{"compound": "Ba17Cr12RhS36", "space_group": "P1", "system": "(110) surface", "method": "DFT-r2SCAN", "surface energy per unit area [J m-2]": 0.59}
{"compound": "SmNb2N4", "space_group": "Pnma", "method": "DFT-r2SCAN", "enthalpy of formation [eV atom⁻¹]": -1.35}
{"compound": "zinc-blende GaAs", "space_group": "F-43m", "method": "DFT-r2SCAN", "shallow-donor binding energy in the hydrogenic effective-mass approximation [meV]": 3.9, "hydrogenic donor radius [Å]": 136.0, "static dielectric constant for point-charge screening": 13.6}
{"compound": "Hg7Cd16RhSe16S8", "space_group": "P1", "method": "r²SCAN+rVV10", "bulk modulus [GPa]": 57}
{"compound": "pyrite CuS2", "method": "DFT-r2SCAN", "enthalpy of formation [eV atom⁻¹]": -0.18}
{"compound": "ZrMoN (zirconium molybdenum nitride)", "space_group": "P4/nmm", "system": "(001) slab", "method": "RPBE", "RPBE ΔE_ads(*H) [eV]": 0.60}
{"compound": "intermetallic Ca2CuAg", "space_group": "Amm2", "system": "v_Cu⁰ center, Cu-rich limit", "method": "DFT-r2SCAN", "defect formation energy [eV]": 0.31}
{"compound": "intermetallic YAuAl", "space_group": "Pnma", "method": "DFT-r2SCAN", "shear modulus [GPa]": 51, "elastic modulus [GPa]": 131}
{"compound": "intermetallic Zr4RuPd", "space_group": "P4/mmm", "method": "DFT-r2SCAN", "bulk modulus [GPa]": 136}
{"compound": "Tl2Cu2Zr3Se8 (thallium copper zirconium selenide)", "space_group": "C2/m", "method": "r²SCAN+rVV10", "enthalpy of formation [eV atom⁻¹]": -1.14}
{"compound": "δ-Sb2Te", "method": "r²SCAN+D4", "calculated density [g/cm^3]": 6.41, "E_hull (compound itself excluded from the hull) [meV atom⁻¹]": 9, "total DOS at the Fermi energy [per eV per atom]": 0.05}
{"compound": "La3Rh6Sb5 (lanthanum rhodium antimonide)", "space_group": "Pmmn", "system": "v_Sb⁰ center", "method": "DFT-r2SCAN", "total magnetic moment difference (cell with one vacancy minus perfect cell) [Bohr magnetons]": 0.00}
{"compound": "Sc3ZrO", "space_group": "P4/mmm", "method": "r²SCAN+rVV10", "volume per atom [Å3/atom]": 18.7}
{"compound": "Ca2TiO4 (calcium titanium oxide)", "space_group": "P4122", "method": "DFT-r2SCAN", "computed band gap E_g [eV]": 3.71}
{"compound": "Sr2TiO4 (strontium titanium oxide)", "space_group": "Pbam", "method": "DFT-HSE06", "enthalpy of formation [eV atom⁻¹]": -3.01, "experimental value": "Sr2TiO4 (I4/mmm): formation enthalpy -2287.4 kJ/mol (298 K)"}
{"compound": "Ca2MgO3", "space_group": "P-3m1", "system": "neutral O vacancy", "method": "DFT-r2SCAN", "total magnetic moment difference (cell with one vacancy minus perfect cell) [Bohr magnetons]": 0.00}
{"compound": "Zr3TaSe8 (zirconium tantalum selenide)", "space_group": "R-3m", "method": "DFT-r2SCAN", "volume per atom [Å3/atom]": 26.4}
{"compound": "FeCo10B3", "space_group": "Fm-3m", "system": "(111) surface", "method": "DFT-r2SCAN", "surface energy per unit area [J m-2]": 2.44}
{"compound": "Cu2SiTe2S", "space_group": "Cmc21", "method": "the study of doping limits (r²SCAN, against HSE06's band edges)", "E_CBM − E_pin for n-type doping [eV]": 0.76, "p-type dopability limit above the valence band edge [eV]": -0.51}
{"compound": "TlErTe2", "space_group": "R-3m", "method": "r²SCAN+rVV10", "shear modulus [GPa]": 23, "elastic modulus [GPa]": 57}
{"compound": "Ti2SnO6 (titanium tin oxide)", "space_group": "P-31m", "method": "derived from HSE06, and from the study of doping limits (r²SCAN, against HSE06's band edges)", "width of the Fermi-level window between the doping limits [eV]": 2.22}
{"compound": "zircon-type ScVO4", "space_group": "I41/amd", "system": "gap: HSE06", "method": "the Bethe-Salpeter equation (on r²SCAN's bands, from HSE06's gap)", "excitation energy of the lowest bright exciton (using the HSE06 band gap) [eV]": 3.75}
{"compound": "Ca2TaMoO6 (calcium tantalum molybdenum oxide)", "space_group": "P21/m", "system": "(10-1) slab", "method": "r²SCAN+U", "energy change upon NH3 adsorption on a metal or metalloid ion [eV]": -1.18}
{"compound": "HoMn6Ge6", "space_group": "P6/mmm", "method": "DFT-r2SCAN", "remark": "4f moments left out", "maximum on-site magnetic moment [Bohr magnetons]": 2.45, "saturation magnetization [T]": 0.00, "magnitude of the spin polarisation of the Fermi-level density of states [%]": 0.00, "ferromagnetic stabilization energy relative to the lowest competing magnetic order [meV per magnetic atom]": -19}
{"compound": "intermetallic Sc16MgAl47", "space_group": "I4/mmm", "method": "DFT-r2SCAN", "volume per atom [Å3/atom]": 17.1}
{"compound": "K4Hf5O12 (potassium hafnium oxide)", "space_group": "P-3m1", "method": "DFT-HSE06", "volume per atom [Å3/atom]": 14.4}
{"compound": "Hg4Se3S", "space_group": "P3221", "system": "(10-10) surface", "method": "r²SCAN+rVV10", "surface energy per unit area [J m-2]": 0.32}
{"compound": "intermetallic Ca2MgBi2", "space_group": "Cmc21", "method": "r²SCAN+rVV10", "calculated density [g/cm^3]": 5.60, "E_hull (compound itself excluded from the hull) [meV atom⁻¹]": -22, "cohesive energy (E_coh) [eV atom⁻¹]": 3.17}
{"compound": "RhPd15B8 (rhodium palladium boride)", "space_group": "Cm", "method": "DFT-r2SCAN", "calculated density [g/cm^3]": 9.77, "E_hull (compound itself excluded from the hull) [meV atom⁻¹]": 1, "cohesive energy (E_coh) [eV atom⁻¹]": 5.14, "total DOS at the Fermi energy [per eV per atom]": 0.27}
{"compound": "intermetallic NdMg5Ni", "space_group": "Cmcm", "system": "(130) slab", "method": "the study of adsorption in HSE06+D4 (starting from r²SCAN's structures)", "adsorption energy E_ads of OH calculated using HSE06 with the D4 dispersion correction [eV]": -1.93, "HSE06+D4 adsorption energy of chlorine [eV]": -2.43, "HSE06+D4 adsorption energy difference ΔE_Cl* − ΔE_OH* [eV]": -0.50}
{"compound": "Ba4HfTi3O12 (barium hafnium titanium oxide)", "space_group": "R3m", "system": "NSP calculation", "method": "DFT-HSE06", "computed band gap E_g [eV]": 4.30}
{"compound": "V12Sn3Si (vanadium tin silicide)", "space_group": "Pmmm", "method": "DFT-r2SCAN", "calculated density [g/cm^3]": 7.04, "E_hull (compound itself excluded from the hull) [meV atom⁻¹]": 34, "cohesive energy (E_coh) [eV atom⁻¹]": 4.61, "total DOS at the Fermi energy [per eV per atom]": 0.87}